DFT results

Within harmonic transition-state theory on r²SCAN+rVV10//rev-vdW-DF2, the reaction CH2OH* → CH2* + OH* on Ru(0001) (remark: the same calculation in rev-vdW-DF2 missed its lab check on barriers) is found to have a log10 of the forward rate coefficient in s⁻¹ at 200 °C of 8.0, a log10 of the forward rate coefficient in s⁻¹ at 300 °C of 9.0, a log10 of the forward rate coefficient in s⁻¹ at 400 °C of 9.7 and a log10 of the backward rate constant in site⁻¹ s⁻¹ at 300 °C and unit coverages of -1.3. Within harmonic transition-state theory on rev-vdW-DF2, bond scission in adsorbed AlH3(N(CH3)3) yielding the adsorbates AlH3 and N(CH3)3 on the Ir(111) facet (remark: this method missed its lab check on barriers; it probably has a faster way to split; only an estimate, as no saddle converged) is found to have a log10 of the forward rate coefficient in s⁻¹ at 200 °C of -3.8, a log10 of the forward rate coefficient in s⁻¹ at 300 °C of -0.7, a log10 of the forward rate coefficient in s⁻¹ at 400 °C of 1.5 and a log₁₀ of the surface reaction probability per collision from the gas phase at 300 °C of 0.0. Within harmonic transition-state theory on RPBE//rev-vdW-DF2, the loss of one H atom from adsorbed N2H4 to the Rh(211) surface, leaving NH2NH* and H* is found to have a log10 of the forward rate coefficient in s⁻¹ at 200 °C of 6.2, a log10 of the forward rate coefficient in s⁻¹ at 300 °C of 7.4, a log10 of the forward rate coefficient in s⁻¹ at 400 °C of 8.3, a log10 of the backward rate constant in site⁻¹ s⁻¹ at 300 °C and unit coverages of 4.8 and a log₁₀ of the surface reaction probability per collision from the gas phase at 300 °C of -1.9. Within harmonic transition-state theory on optB88-vdW//rev-vdW-DF2, the reaction SiClN(C(CH3)(NCH(CH3)2))(CH(CH3)2)* → iPr-amd* + SiCl* on Ni-terminated δ-Ni2Si(100) (axes b < a < c) (iPr-amd: N,N'-diisopropylacetamidinate) (remark: the same calculation in rev-vdW-DF2 missed its lab check on barriers) is found to have a log10 of the forward rate coefficient in s⁻¹ at 200 °C of 5.9, a log10 of the forward rate coefficient in s⁻¹ at 300 °C of 7.1, a log10 of the forward rate coefficient in s⁻¹ at 400 °C of 7.9 and a log10 of the backward rate constant in site⁻¹ s⁻¹ at 300 °C and unit coverages of 7.4. Within harmonic transition-state theory on rev-vdW-DF2, the surface reaction AlF2I_ads → AlFI_ads + F_ads on CoAl(110), Al/Co termination (remark: this method missed its lab check on barriers; a pose with a barely broken bond is lower) is found to have a log10 of the forward rate coefficient in s⁻¹ at 200 °C of 6.5, a log10 of the forward rate coefficient in s⁻¹ at 300 °C of 7.7 and a log10 of the forward rate coefficient in s⁻¹ at 400 °C of 8.5. Within harmonic transition-state theory on optB88-vdW//rev-vdW-DF2, the dissociation of SiClN(C(CH3)(NCH3))(CH3)* into SiN(C(CH3)(NCH3))(CH3)* and Cl* on Co/Si-terminated CoSi(100) (remark: the same calculation in rev-vdW-DF2 missed its lab check on barriers) is found to have a log10 of the forward rate coefficient in s⁻¹ at 200 °C of 10.5, a log10 of the forward rate coefficient in s⁻¹ at 300 °C of 11.0, a log10 of the forward rate coefficient in s⁻¹ at 400 °C of 11.3 and a log10 of the backward rate constant in site⁻¹ s⁻¹ at 300 °C and unit coverages of 13.1. the reaction Ti(N(CH3)2)3(Cp)* + H* → Ti(N(CH3)2)2(Cp)* + HN(CH3)2* on Al-terminated Al3Ti(110) was studied in harmonic transition-state theory on rev-vdW-DF2 (remark: this method missed its lab check on barriers; a lower path, on which other bonds change too, may exist; only an estimate, as no saddle converged), where its log10 of the forward reaction rate per site in s⁻¹ at unit coverages and 200 °C equals -2.2, its log10 of the forward reaction rate per site in s⁻¹ at unit coverages and 300 °C equals 0.5, its log10 of the forward reaction rate per site in s⁻¹ at unit coverages and 400 °C equals 2.3 and its log10 of the backward rate constant in site⁻¹ s⁻¹ at 300 °C and unit coverages equals -9.5. the reaction Ti(N(CH3)2)2Cp(NH)* → Ti(N(CH3)2)Cp(NH)* + N(CH3)2* on N/Ti-terminated TiN(100) was studied in harmonic transition-state theory on rev-vdW-DF2 (remark: this method missed its lab check on barriers), where its log10 of the forward rate coefficient in s⁻¹ at 200 °C equals 7.3, its log10 of the forward rate coefficient in s⁻¹ at 300 °C equals 8.3, its log10 of the forward rate coefficient in s⁻¹ at 400 °C equals 9.0 and its log10 of the backward rate constant in site⁻¹ s⁻¹ at 300 °C and unit coverages equals 1.2. Within harmonic transition-state theory on RPBE//rev-vdW-DF2, SiClF3* dissociation into SiClF2* and F* on the Si-terminated C49-TiSi2(021) surface (a < c < b) (remark: DFT didn't follow the whole path; the reactant is unbound in this method, so this means little) is found to have a log10 of the forward rate coefficient in s⁻¹ at 200 °C of 2.8, a log10 of the forward rate coefficient in s⁻¹ at 300 °C of 4.3 and a log10 of the forward rate coefficient in s⁻¹ at 400 °C of 5.4. SiH3(ads) → SiH2(ads) + H(ads) on Si-terminated TaSi2(10-12) was studied in harmonic transition-state theory on RPBE//rev-vdW-DF2, where its log10 of the forward rate coefficient in s⁻¹ at 200 °C equals 11.9, its log10 of the forward rate coefficient in s⁻¹ at 300 °C equals 12.0, its log10 of the forward rate coefficient in s⁻¹ at 400 °C equals 12.2 and its log10 of the backward rate constant in site⁻¹ s⁻¹ at 300 °C and unit coverages equals 9.7. the surface reaction AlCl(ads) → Al(ads) + Cl(ads) on Ni(111) was studied in harmonic transition-state theory on r²SCAN+rVV10//rev-vdW-DF2 (remark: the same calculation in rev-vdW-DF2 missed its lab check on barriers), where its log10 of the forward rate coefficient in s⁻¹ at 200 °C equals 3.5, its log10 of the forward rate coefficient in s⁻¹ at 300 °C equals 5.0, its log10 of the forward rate coefficient in s⁻¹ at 400 °C equals 6.2, its log10 of the backward rate constant in site⁻¹ s⁻¹ at 300 °C and unit coverages equals 9.7 and its log₁₀ of the surface reaction probability per collision from the gas phase at 300 °C equals 0.0. Within harmonic transition-state theory on r²SCAN+rVV10//rev-vdW-DF2, the bond scission step MoNBr3* → MoBr3* + N* on the Mo/N-terminated (001) facet of β-Mo2N (remark: the same calculation in rev-vdW-DF2 missed its lab check on barriers; the barrier may be far too high, as the path may not begin at the reactant's lowest pose; a reactant or product has no intact minimum) is found to have a log10 of the forward rate coefficient in s⁻¹ at 200 °C of -2.8, a log10 of the forward rate coefficient in s⁻¹ at 300 °C of 0.0 and a log10 of the forward rate coefficient in s⁻¹ at 400 °C of 2.0. the reaction Pt(MeCp)(CH3)3* + H* → Pt(MeCp)(CH3)2* + CH4* on Si-terminated PtSi(011) (axes b < a < c) was studied in harmonic transition-state theory on rev-vdW-DF2 (remark: this method missed its lab check on barriers), where its log10 of the forward reaction rate per site in s⁻¹ at unit coverages and 200 °C equals 2.3, its log10 of the forward reaction rate per site in s⁻¹ at unit coverages and 300 °C equals 4.2, its log10 of the forward reaction rate per site in s⁻¹ at unit coverages and 400 °C equals 5.6 and its log10 of the backward rate constant in site⁻¹ s⁻¹ at 300 °C and unit coverages equals -12.6. the loss of one H atom from adsorbed CH3C(CH2)NC(CH3)NC(CH2)CH2 to the Cu(111) surface, leaving CH3C(CH)NC(CH3)NC(CH2)CH2* and H* was studied in harmonic transition-state theory on rev-vdW-DF2 (remark: this method missed its lab check on barriers), where its log10 of the forward rate coefficient in s⁻¹ at 200 °C equals 2.1, its log10 of the forward rate coefficient in s⁻¹ at 300 °C equals 4.0, its log10 of the forward rate coefficient in s⁻¹ at 400 °C equals 5.3 and its log10 of the backward rate constant in site⁻¹ s⁻¹ at 300 °C and unit coverages equals 7.1. CH2CH(ads) → CH2C(ads) + H(ads) on Si-terminated NbSi2(10-12) was studied in harmonic transition-state theory on r²SCAN+rVV10//rev-vdW-DF2 (remark: the same calculation in rev-vdW-DF2 missed its lab check on barriers; the barrier may be far too high, as the path may not begin at the reactant's lowest pose), where its log10 of the forward rate coefficient in s⁻¹ at 200 °C equals 4.4, its log10 of the forward rate coefficient in s⁻¹ at 300 °C equals 6.0, its log10 of the forward rate coefficient in s⁻¹ at 400 °C equals 7.0 and its log10 of the backward rate constant in site⁻¹ s⁻¹ at 300 °C and unit coverages equals 5.1. ring opening of adsorbed cyclo[CCHCHCHCH] to CHCHCHCHC* on Co(0001) was studied in harmonic transition-state theory on optB88-vdW//rev-vdW-DF2 (remark: the same calculation in rev-vdW-DF2 missed its lab check on barriers), where its log10 of the forward rate coefficient in s⁻¹ at 200 °C equals 7.9, its log10 of the forward rate coefficient in s⁻¹ at 300 °C equals 8.7, its log10 of the forward rate coefficient in s⁻¹ at 400 °C equals 9.3 and its log10 of the reverse rate constant in s⁻¹ at 300 °C equals 4.5.